DFT results

P incorporated on the Si sublattice in zircon-type HfSiO4 (total magnetic moment 0 μB for q = +1 and 1 μB for q = 0) was studied in r2SCAN (remark: one charge is never the lowest (negative U); the carrier changes its orbital on the way; from an extrapolated curve; such barriers missed their lab check, and real ones can be far lower), where its classical electron trapping barrier from configuration-coordinate potential energy curves, defect charge +1 before capture equals 0.57 eV, its non-radiative electron-capture barrier by Marcus theory, starting from charge state +1 equals 0.57 eV and its Marcus barrier height for hole trapping at the defect with charge 0 equals 0.73 eV.
The reaction HfCl2* + F* + SiCl4(g) → HfCl3* + SiFCl3(g) at a top Hf atom (originally bonded to already come out onto the surface, 6.3 Å from its site, and has 6 F) on fluorinated monoclinic HfO2(-111), with 18.3 F per nm² (in a rebuilt form of the surface, 1.31 nm² cell) was studied in HSE06-D3(BJ)//r²SCAN+rVV10 (remark: not checked against measurements; the surface has many rebuilt forms, and lower ones may exist; the surface is metastable, as it has a lower form), where its reaction energy ΔE for taking up the ligand equals -0.29 eV.